* Hf₂CrMn₃ (space group R-3m, #166), +2.4% biaxial strain in (10-10), no Poisson relaxation: DFT (PBEsol) (remark: doubtful) total magnetic moment per atom 0.35 μB/atom
* HoFe₃B₂ (space group P6/mmm, #191): PBEsol+SOC (remark: doubtful: a reported test of magnetic order or of stability may not show what is said of it) total magnetic moment per atom 1.11 μB/atom
* FeNi7B4 (space group Cmm2), +3% shear strain between [001] and [010]: PBEsol+SOC total magnetic moment per atom 0.15 μB/atom
* Sr₃CoPtO₆ (space group R-3c, #167): DFT (PBEsol) total magnetic moment per atom 0.27 μB/atom
* SmAgPb (space group P6₃mc, #186): DFT (r2SCAN) total magnetic moment per atom 1.87 μB/atom
* MnFe₃Ni₁₂ (space group P4/mmm, #123), +0.5% [110] uniaxial strain: hybrid DFT (HSE06) total magnetic moment per atom 1.47 μB/atom
* Hf₄FeZn₃ (space group P4/mmm, #123), alternating spin-up and spin-down (100) planes: DFT (r2SCAN) total magnetic moment per atom 0.00 μB/atom
* TaMnPd6 (space group P-6m2): hybrid DFT (HSE06) total magnetic moment per atom 0.57 μB/atom
* Hf3VSe8 (space group R-3m): rev-vdW-DF2 (remark: doubtful) total magnetic moment per atom 0.10 μB/atom
* Na₂ReF₆ (space group P-3m1, #164): DFT (LDA) total magnetic moment per atom 0.33 μB/atom
* Mn₃SnN (space group Cmcm, #63): DFT (LDA) total magnetic moment per atom 1.04 μB/atom [expt.: Mn3SnN (perovskite, Pm-3m): saturation moment per atom 0.396 μB (ferromagnetic, per Mn atom)]
* Eu₂Co₃RuSi₄ (space group C222, #21), +3% [010] uniaxial strain: DFT (PBEsol) total magnetic moment per atom 1.36 μB/atom
* Fe₆InGe (space group P4/mmm, #123), strained +4.5% in shear between [110] and [001]: DFT (PBEsol) total magnetic moment per atom 1.68 μB/atom
* Mn3N (space group P6322), -1.6% biaxial strain in the (10-10) plane: DFT (PBEsol) total magnetic moment per atom 0.60 μB/atom
* MnPtS₄ (space group C2/m, #12): r²SCAN+rVV10 total magnetic moment per atom 0.50 μB/atom
* TiCo₄Al₃ (space group I4/mmm, #139), under 9 GPa pressure: WC total magnetic moment per atom 0.10 μB/atom
* ScNbMnFe (space group P-43m): DFT (PBEsol) total magnetic moment per atom 0.08 μB/atom
* RuCo₆Ag₃ (space group P3m1, #156), +2.4% [1-100] uniaxial strain: DFT (PBEsol) total magnetic moment per atom 0.92 μB/atom
* Ta₂FeCu (space group P4/mmm, #123): DFT (PBEsol) total magnetic moment per atom 0.24 μB/atom
* CoAg4Cu3 (space group P3m1), +1.5% biaxial strain in the (10-10) plane, other dimensions held: DFT (PBEsol) total magnetic moment per atom 0.21 μB/atom
* Ti₃GeO (space group Pm-3m, #221), in the Ti₃PbO lattice: TM total magnetic moment per atom 0.51 μB/atom
* TaWV₂S₈ (space group P3m1, #156): rVV10 total magnetic moment per atom 0.15 μB/atom
* Ni₅LiP (space group P4/mmm, #123), +4.5% [110] uniaxial strain: hybrid DFT (HSE06) (remark: doubtful: the cells may be in different spin or electronic states, so their differences needn't come from the stated change) total magnetic moment per atom 0.16 μB/atom
* Mn₃MoO₆ (space group R-3, #148): DFT (r2SCAN) total magnetic moment per atom 1.50 μB/atom